Compound; System; Method; Remark; E_seg,min (from a substitutional site in bulk CoSi, negative if bound) [eV]
B substituting for Si at the coincidence interface of B20 CoSi(001) with Ta-terminated WC-type TaN(0001); one solute atom per 1.54 nm², matched at 8:21 surface cells, rotated by 0°, TaN strained by -0.5% and -1.5%; PBEsol; "not checked against measurements; an idealized interface, with no sites tried inside the TaN; the interface was relaxed in a higher electronic state"; -1.40
Sb-for-Si substitution at the CSL interface of B20 CoSi(001) and TiN(111) (Ti-terminated); one solute atom per 1.15 nm², matched at 6:15 surface cells, rotated by 0°, TiN strained by 1.5% and -2.4%; RPBE; "not checked against measurements; an idealized interface, with no sites tried inside the TiN; the interface was relaxed in a higher electronic state"; -1.34